Task: estimate the ωB97M-V//ωB97X-D3(BJ) result for the gas-phase dissociative ionization e⁻ + TeHMe → TeMe + H⁺ + 2 e⁻ (remark: not checked against measurements).
Answer: 0 K thermochemical limit for the reaction 16.10 eV

Task: estimate the ωB97M-V//ωB97X-D3(BJ) result for the gas-phase dissociative electron attachment e⁻ + Mo(O)H → MoH + O⁻ (remark: not checked against measurements).
Answer: 0 K thermochemical limit for the reaction 4.33 eV

Task: estimate the B2GP-PLYP-D3(BJ)//ωB97X-D3(BJ) result for dissociative electron attachment to gas-phase SiFI2 yielding F⁻ and SiI2 (remark: not checked against measurements).
Answer: 0 K thermochemical limit for the reaction 1.34 eV

Q: What does PBE0-D3(BJ)//ωB97X-D3(BJ) give for the gas-phase dissociative electron attachment e⁻ + Fe(iPr-amd) → Fe + iPr-amd⁻ (iPr-amd: N,N'-diisopropylacetamidinato) (remark: not checked against measurements; a ground state's spin is unsure)?
A: The 0 K thermochemical limit for the reaction is 1.15 eV.

Q: What does B2GP-PLYP-D3(BJ)//ωB97X-D3(BJ) give for the gas-phase dissociative ionization e⁻ + nPr → C2H5⁺ + CH2 + 2 e⁻ (parent molecule: propyl radical) (remark: not checked against measurements)?
A: The 0 K thermochemical limit for the reaction is 12.20 eV.

Task: estimate the PBE0-D3(BJ)//ωB97X-D3(BJ) result for the gas-phase ion-pair dissociation e⁻ + AlH3(OH2) → AlH2(OH2)⁺ + H⁻ + e⁻ (remark: not checked against measurements).
Answer: 0 K thermochemical limit for the reaction 8.64 eV

Q: What does B2GP-PLYP-D3(BJ)//ωB97X-D3(BJ) give for the reaction C4H2(g) + e⁻ → C2H⁺(g) + C2H⁻(g) + e⁻ (parent molecule: butadiyne) (remark: not checked against measurements)?
A: The 0 K thermochemical limit for the reaction is 15.70 eV.

Task: estimate the B2GP-PLYP-D3(BJ)//ωB97X-D3(BJ) result for the gas-phase dissociative electron attachment e⁻ + SiH(NHtBu) → Si(NHtBu) + H⁻ (remark: not checked against measurements).
Answer: 0 K thermochemical limit for the reaction 2.62 eV

Q: What does PBE0-D3(BJ)//ωB97X-D3(BJ) give for dissociative electron attachment to gas-phase Nb(O)H3 yielding H⁻ and Nb(O)H2 (remark: not checked against measurements)?
A: The 0 K thermochemical limit for the reaction is 2.21 eV.

Q: What does CCSD(T)//ωB97X-D3(BJ) give for the gas-phase dissociative ionization e⁻ + GeMe(OMe) → Ge(OMe) + CH3⁺ + 2 e⁻ (remark: not checked against measurements)?
A: The 0 K thermochemical limit for the reaction is 12.61 eV.

Task: estimate the B2GP-PLYP-D3(BJ)//ωB97X-D3(BJ) result for the gas-phase ion-pair formation e⁻ + SiFClBrI → SiFClBr⁺ + I⁻ + e⁻ (remark: not checked against measurements).
Answer: 0 K thermochemical limit for the reaction 8.21 eV

Task: estimate the ωB97M-V//ωB97X-D3(BJ) result for the gas-phase electron-impact dissociative ionization e + GeI2 → GeI⁺ + I + 2e (remark: not checked against measurements).
Answer: 0 K thermochemical limit for the reaction 9.76 eV